Within mBEEF, Rb2TlNO4 (Imm2) is found to have an energy of formation of -0.89 eV per atom.

Within DFT (PBEsol), the Zr-Zn compound Zr₅Zn (#189) (+1.5% shear deformation between [1-100] and [11-20]) (remark: without LO-TO splitting) is found to have a top optical phonon of 190 cm⁻¹.

SSn₅Te₄ (#12) was studied in AM05 (remark: doubtful: it includes the strain energy of another functional's geometry), where its energy of formation equals -0.27 eV per atom.

Within HSE06 hybrid DFT, SSc₂Te (#160) (-1% equibiaxial strain in (11-20)) is found to have a calculated band gap of 0.00 eV.

Within HSE06 hybrid DFT, the calcium lutetium gallium silicide CaLuGaSi (#38) (remark: doubtful: it includes the strain energy of another functional's geometry) is found to have an energy of formation of -0.60 eV per atom.

MgHfF6 (Fm-3m) was studied in r2SCAN meta-GGA, where its energy of formation equals -4.06 eV per atom.

B2BrI5 (Pm) was studied in r2SCAN+D3(BJ), where its mean electron mass equals 2.20 electron masses.

Within r2SCAN+D3(BJ), the rubidium potassium scandium chloride RbK₂ScCl₆ (#148) is found to have a lowest optical phonon at the zone centre (negative if imaginary) of 60.01 cm⁻¹, a mean electronic relative permittivity of 2.484, a long-wavelength refractive index (mean over directions) of 1.576 and a birefringence (extraordinary less ordinary index) of 0.013.

Within SevenNet-0 (machine-learned potential), the Co-Ni-Ga compound CoNi₂Ga₃ (#123) (P = 6 GPa) is found to have a lowest optical phonon at the zone centre (negative if imaginary) of 104.5 cm⁻¹.

Within WC, the Ag-Cu-Al compound AgCuAl (#164) (constrained to the PtCuAl lattice) is found to have a density of states within about 0.2 eV of the Fermi level of 0.217 states/eV per atom.

Within PET-OMat-S (machine-learned potential), SeTeZr₂ (#74) (remark: doubtful: it includes the strain energy of another functional's geometry) is found to have an energy of formation of -1.04 eV per atom.

Within OFR2, the Ir-Rh-Cd-In compound IrRhCdIn (#216) is found to have an energy of formation of -0.14 eV per atom.

Ge₂Si (#44) (under uniaxial strain of -4.5% in the [001] direction) was studied in DFT (PBEsol), where its energy relative to the unstrained cell equals 13.64 meV/atom and its uniaxial stress, positive in tension equals -4.232 GPa.

As measured, Ca3Al2O6 (Pa-3) has a formation enthalpy of -3561 kJ/mol (298 K). Within MACE-MPA-0 (machine-learned potential), tricalcium aluminate (Ca₃Al₂O₆) (#139) is found to have an energy of formation of -3.12 eV per atom.

the Sc-Au-Tl compound Sc₄Au₃Tl (#166) (P = 3 GPa) was studied in HSE06 hybrid DFT, where its lowest optical phonon at the zone centre (negative if imaginary) equals 23.78 cm⁻¹.

Within DFT (PBEsol), the Ti-Pt-Zn compound Ti₃PtZn₂ (#99) is found to have a density of states within about 0.2 eV of the Fermi level of 0.641 states/eV per atom, a shear modulus (Hill average) of 59.23 GPa, a Young's modulus (Hill average) of 156.4 GPa, an elastic constant C11 of 178.8 GPa, an elastic constant C12 of 142.9 GPa and an elastic constant C13 of 119.3 GPa.